{"compound": "bare monoclinic HfO2(001)", "system": "surface Hf atom (bonded to 5 O, and to O of the adsorbate; 0.9 Å below the adsorbate-free surface's top heavy atom; one of 2 alike) beside reacted EtOH (split into C2H5O (on Hf) and H (on O)), coverage 0.95 per nm²", "method": "HSE06 ΔSCF on r²SCAN+rVV10 geometries", "remark": "its lab check passed, but had no case like this; the surface is metastable, as it has a lower form; its calibration, in a metal, may not carry over; other products may be lower; less sure for a transition metal in a compound", "core-level Hf 4f7/2 binding energy (from the vacuum level of the adsorbate-free surface, calibrated to one measured line) [eV]": 22.15}
{"compound": "OH-terminated α-cristobalite SiO₂(101) bearing 4.9 single Si–OH groups per square nanometer", "system": "Hf atom (in C10H12HfLaO3; bonded to 3 O, and to 2 O of the surface) of the adsorbed product of the step Hf-O-H* + LaCp3 → Hf-O-La(C5H5)2* + CpH (earlier: HfCl4 binds at O-H and loses Cl as HCl, then H2O replaces the grafted group's Cl with OH, releasing HCl (three times)), 0.61 nm⁻² coverage", "method": "HSE06 ΔSCF on r²SCAN+rVV10 geometries", "remark": "its lab check passed, but had no case like this; its calibration, in a metal, may not carry over; the product may have lower forms; less sure, as electrons probably drifted into a level that the hole pulls down; less sure for a transition metal in a compound", "core-level Hf 4f7/2 binding energy (from the vacuum level of the adsorbate-free surface, calibrated to one measured line) [eV]": 22.48}